Simulation summary

* polar orthorhombic HfO2 with Ti substituting for 6.25% of the cations, (111) film at +3% biaxial strain, one quasi-random Hf30Ti2O64 cell, lowest unconstrained path found for polarization reversal in 32 formula units: LDA (remark: not checked against measurements; the saddle is unconfirmed) switching barrier 59.0 meV per formula unit
* SiH2SiH2 adsorbed on Si-terminated t-WSi2(112): rev-vdW-DF2 (remark: this method missed its lab check; some starts fell apart, so it may be short-lived) formation energy (against SiH4(g) and H2(g)) -1.18 eV
* rutile MgF2 [P42/mnm], Si on F's site, in the growth that favours it most, with chemical potentials relative to the elements of 0 eV for Si and -5.61 eV for F: r2SCAN with HSE06 band edges (remark: not checked against measurements) formation energy with Fermi level at valence band top (charge +1) -0.42 eV, formation energy with Fermi level at valence band top (charge 0) 6.65 eV, formation energy with Fermi level at valence band top (charge -1) 14.38 eV, formation energy with Fermi level at valence band top (charge -2) 22.75 eV
* perovskite compound SrZrO3, (001) film at -1% biaxial strain, space group P21/m, pseudocubic axes a ≤ b: PBEsol (remark: the same calculation in PBEsol on the r2SCAN+rVV10 structure missed its lab check) optical permittivity along a 4.67, optical permittivity along b 4.65, optical permittivity along c 4.69
* AlH2(CH3) adsorbed on Al/Co-terminated CoAl(110): optB88-vdW//rev-vdW-DF2 (remark: the same calculation in rev-vdW-DF2 missed its lab check) adsorption energy (negative if bound) -3.50 eV, formation energy (against Al(s), CH4(g) and H2(g)) -2.10 eV
* bare (0001) face of ruthenium, reaction RuO4 → RuO3* + O* at a full inhibitor layer of trichloro(propyl)silane (bound by Si(nPr)Cl3 → SiC3H7Cl* + 2 Cl*; 1.3 per nm²), less one molecule per cell,, 1.57 nm² cell, gas at 10 Pa: transition-state theory on optB88-vdW//r2SCAN+rVV10 (remark: not checked against measurements; from a constrained structure, not a true saddle; its electronic state is in doubt; with estimated vibrations) log10 of the net rate per site in s⁻¹, ignoring competing reactions (150 °C) 4.3, log10 of the net rate per site in s⁻¹, ignoring competing reactions (250 °C) 4.2, log10 of the net rate per site in s⁻¹, ignoring competing reactions (350 °C) 4.1
* wurtzite AlN with Gd on 33.3% of the cation sites, (0001) film at -2% biaxial strain, one quasi-random Al32Gd16N48 cell, single domain: r²SCAN (remark: the same calculation in r2SCAN+rVV10 missed its lab check) piezoelectric constant d33,f of a clamped film (along its normal) 4.70 pm/V
* Mo((CH3)3CN)2(C2H4)Cl adsorbed on Mo(110): rev-vdW-DF2 (remark: some starts fell apart, so it may be short-lived) Mo-H bond length within the adsorbate 2.11 Å, longest C-C bond length within the adsorbate 1.54 Å, C-H bond length within the adsorbate 1.14 Å, longest Mo-N bond length within the adsorbate 1.97 Å, C-N bond length within the adsorbate 1.47 Å, Mo-Cl bond length within the adsorbate 2.50 Å
* amorphous In-Ga-Zn-O (In:Ga:Zn = 2:1:3), O atom (bonded to 1 In, 1 Ga and 2 Zn at 1.84 to 2.38 Å), defect-free, quenched sample 2: r²SCAN (remark: such values missed their lab check; a learned potential made the glass) quadrupole coupling C_Q of ¹⁷O 2.13 MHz, field-gradient asymmetry η 0.63
* a-InGaZnO4 (low density, 5.24 g/cc), In atom (neighbours O at 2.08, 2.09, 2.12 and 2.23 Å; H at 1.84 Å; nearest metal Zn at 2.92 Å; 1.84 Å from the defect) at interstitial H (charge -1; as H on metal; nearest metals In at 1.8 Å, In at 1.9 Å, Zn at 2.8 Å, Zn at 3.0 Å and Zn at 3.3 Å): r²SCAN (remark: not checked against measurements; a learned potential made the glass; usually not the lowest form at this charge; includes a lasting rearrangement of the glass; without the cell's charged background, about 0.2 eV higher per unit of positive charge; with the core hole its sign may differ) initial-state In 1s binding-energy shift (relative to its element's mean in the defect-free film) -0.39 eV, initial-state In 1s binding-energy shift (relative to the same atom without the defect) -0.18 eV
* gaseous HfCpBr2, name: dibromo(cyclopentadienyl)hafnium: B2GP-PLYP-D3(BJ)//ωB97X-D3(BJ) (remark: not checked against measurements) vertical ionization energy 6.70 eV, adiabatic ionization energy 6.64 eV, vertical electron affinity 0.74 eV
* amorphous In-Ga-Zn-O (In:Ga:Zn = 10:1:1), In atom (bonded to 5 O; 3.69 Å from the defect) at interstitial H (charge +1; as a hydroxyl; nearest metals In at 2.6 Å, In at 2.6 Å, In at 3.0 Å, In at 3.1 Å and In at 3.2 Å): r²SCAN (remark: such values missed their lab check, which had only other elements; a learned potential made the glass; includes a lasting rearrangement of the glass) quadrupole coupling C_Q of ¹¹⁵In 303 MHz, field-gradient asymmetry η 0.65
* gaseous CHI3, name: triiodomethane: ωB97M-V//ωB97X-D3(BJ) vertical ionization energy 9.21 eV
* gaseous AlMe2(SMe), name: (methanethiolato)dimethylaluminium: ωB97M-V without VV10//ωB97X-D3(BJ) dipole moment 1.64 D
* InMg3 [No. 194], r2SCAN structure: LAK + Boltzmann transport with a constant mean free path (remark: the same calculation in r2SCAN missed its lab check; the mean Hall coefficient's sign depends on the scattering that is assumed) ordinary weak-field Hall coefficient at 295 K (negative if electron-like) (field along a) -0.619 ×10⁻¹⁰ m³/C, ordinary weak-field Hall coefficient at 295 K (negative if electron-like) (field along c) -2.10 ×10⁻¹⁰ m³/C, ordinary weak-field Hall coefficient at 295 K (negative if electron-like) (averaged over directions) -1.11 ×10⁻¹⁰ m³/C
* OSG (SiCOH) with one methyl group per three Si atoms (modeled as Si30C10O55H30), one triplet O2 molecule, at one cell's bottleneck, centred 1.77 Å from the nearest atom of the undisturbed glass, closest contact O to H 2.37 Å, at the transition state: r2SCAN+rVV10 (remark: the glass is a bond-switching model; the search can miss sites where the gas takes an electron or reacts) Bader charge of the molecule -0.03 e, share of the free molecule's spin that stays on it 0.99, bond length in the molecule 1.223 Å, largest displacement of an atom of the glass 1.04 Å, strain energy of the glass 0.22 eV